Simulation summary

compound, case, functional, remark, kinetic energy of the H2O along the normal (at 17.8 fs) [eV], kinetic energy of the H2O along the normal (at 37.3 fs) [eV], kinetic energy of the H2O along the normal (at 61.3 fs) [eV], kinetic energy of the H2O along the normal (at 91.3 fs) [eV]
"hydroxylated m-HfO₂ (1̄11) with 2.3/nm² terminal OH and 2.3/nm² bridging OH, subsequently modified by adding HF (6.1/nm²)", "recoil ejection of H2O from the surface, 0.8847 eV recoil of H₂O as a whole along the outward surface normal, no covalent bonds to the surface, O outermost, 1.31 nm² cell, 0 K, single trajectory", r2SCAN molecular dynamics, "may be off, as the trajectory didn't conserve energy well", 0.72, 0.49, 0.32, 0.22